DFT results

compound & case & method & remark & result \\
\hline
InGaZnO$_4$ in the amorphous phase & O atom (bonded to 1 In, 1 Ga and 1 Zn at 1.85 to 2.13 Å), defect-free, quenched sample 1 & r2SCAN with semicore states & such values missed their lab check; a learned potential made the glass & C_Q(¹⁷O) 5.53 MHz \\
amorphous In-Ga-Zn oxide (In:Ga:Zn = 2:1:2) & O atom (bonded to 2 Ga and 1 Zn; 2.85 Å from the defect) at an O vacancy holding one H (charge +1; as H on metal; the missing O was bonded to 2 Ga and 1 Zn; nearest metals Ga at 1.8 Å, Zn at 2.1 Å, Ga at 2.3 Å, Zn at 2.9 Å and In at 3.2 Å) & r²SCAN & such values missed their lab check; a learned potential made the glass & C_Q(¹⁷O) 5.63 MHz; EFG tensor asymmetry 0.32 \\
amorphous mixed oxide of indium, gallium and zinc in the atomic proportions 1:3:6 & O atom (bonded to 1 In, 1 Ga and 1 Zn at 1.83 to 2.09 Å) (the higher in coupling of 2 such), defect-free, quenched sample 4 & HSE06 on r2SCAN geometries & such values missed their lab check; a learned potential made the glass & C_Q(¹⁷O) 5.60 MHz \\
a-InZnO (In:Zn = 1:3) & O atom (bonded to 2 In and 2 Zn at 1.93 to 2.25 Å), defect-free, quenched sample 1 & LAK on r2SCAN geometries & such values missed their lab check; a learned potential made the glass; the sign means little, as η is near 1 & C_Q(¹⁷O) -1.96 MHz \\